First-principles data

| formula | space group | case | method | result |
|---|---|---|---|---|
| B$_5$CN$_4$ | Immm, no. 71 | spin-orbit: if heavy | isotropic Eliashberg theory in r2SCAN | superconducting temperature by isotropic Eliashberg theory in r2SCAN, with any correction for spin-orbit coupling 0.0 K |
| Mo$_2$AlSi$_3$ | P3$_1$12, no. 151 | spin-orbit: if heavy | isotropic Eliashberg theory in r2SCAN | superconducting temperature by isotropic Eliashberg theory in r2SCAN, with any correction for spin-orbit coupling 0.0 K |
| L12 scandium trialuminide | Pm$\bar{3}$m, no. 221 | spin-orbit: if heavy | isotropic Eliashberg theory in r2SCAN | superconducting temperature by isotropic Eliashberg theory in r2SCAN, with any correction for spin-orbit coupling 0.0 K |
| Sc$_3$Zr$_4$Tc$_{16}$Zn | P3m1, no. 156 | - | isotropic Eliashberg theory in r2SCAN | superconducting temperature by isotropic Eliashberg theory in r2SCAN, with any correction for spin-orbit coupling 12.1 K |
| CaY$_2$Se$_3$ | P$\bar{3}$m1, no. 164 | - | isotropic Eliashberg theory in r2SCAN | superconducting temperature by isotropic Eliashberg theory in r2SCAN, with any correction for spin-orbit coupling 0.9 K |
| TaVW$_5$Re | R3m, no. 160 | spin-orbit: if heavy | Eliashberg theory (on r2SCAN's linear response, with PBEsol's spin-orbit correction) | superconducting temperature by isotropic Eliashberg theory in r2SCAN, with any correction for spin-orbit coupling 0.0 K; superconducting temperature by anisotropic Eliashberg theory in r2SCAN, with any correction for spin-orbit coupling 0.0 K; electron-phonon coupling λ in r2SCAN, with any correction for spin-orbit coupling 0.15; logarithmic mean energy of the phonons that couple in r2SCAN, with any correction for spin-orbit coupling 20.2 meV; Sommerfeld coefficient γ in r2SCAN, with any correction for spin-orbit coupling 5.91 mJ/(mol K²); product of λ and the phonons' mean square energy 75 meV² |
| Ti$_3$N | P6$_3$22, no. 182 | spin-orbit: if heavy | isotropic Eliashberg theory in r2SCAN | superconducting temperature by isotropic Eliashberg theory in r2SCAN, with any correction for spin-orbit coupling 0.0 K |
| Ta$_2$MoTcNi$_2$B$_4$ | Pmm2, no. 25 | spin-orbit: if heavy | Eliashberg theory (on r2SCAN's linear response, with PBEsol's spin-orbit correction) | superconducting temperature by isotropic Eliashberg theory in r2SCAN, with any correction for spin-orbit coupling 0.3 K; superconducting temperature by anisotropic Eliashberg theory in r2SCAN, with any correction for spin-orbit coupling 0.4 K; electron-phonon coupling λ 0.37; logarithmic mean energy of the phonons that couple 28.8 meV; Sommerfeld coefficient γ in r2SCAN, with any correction for spin-orbit coupling 13.17 mJ/(mol K²); London penetration depth without defects in r2SCAN, with any correction for spin-orbit coupling 85 nm |
| Nb2GaN | P63/mmc | spin-orbit: if heavy | isotropic Eliashberg theory in r2SCAN | superconducting temperature by isotropic Eliashberg theory in r2SCAN, with any correction for spin-orbit coupling 0.5 K |
| B2 LaMg | Pm$\bar{3}$m, no. 221 | spin-orbit: if heavy | isotropic Eliashberg theory in r2SCAN | superconducting temperature by isotropic Eliashberg theory in r2SCAN, with any correction for spin-orbit coupling 1.7 K |
| Hf$_3$NbRe$_3$Os | P4mm, no. 99 | spin-orbit: if heavy | Eliashberg theory (on r2SCAN's linear response, with PBEsol's spin-orbit correction) | superconducting temperature by isotropic Eliashberg theory in r2SCAN, with any correction for spin-orbit coupling 0.0 K; superconducting temperature by anisotropic Eliashberg theory in r2SCAN, with any correction for spin-orbit coupling 0.0 K; electron-phonon coupling λ in r2SCAN, with any correction for spin-orbit coupling 0.27; logarithmic mean energy of the phonons that couple in r2SCAN, with any correction for spin-orbit coupling 17.2 meV; Sommerfeld coefficient γ in r2SCAN, with any correction for spin-orbit coupling 12.29 mJ/(mol K²); product of λ and the phonons' mean square energy 95 meV² |
| CaRh$_2$As$_2$ | I4/mmm, no. 139 | spin-orbit: if heavy | isotropic Eliashberg theory in r2SCAN | superconducting temperature by isotropic Eliashberg theory in r2SCAN, with any correction for spin-orbit coupling 3.1 K |